PBEsol run on CuAu-type copper indium selenide finished: compression modulus = 64 GPa [lab value: CuInSe2 (chalcopyrite, I-42d): bulk modulus 62 GPa]
PET-MAD-S 1.6 (machine-learned potential) run on YNbO4 (I41/amd) finished: compression modulus = 132 GPa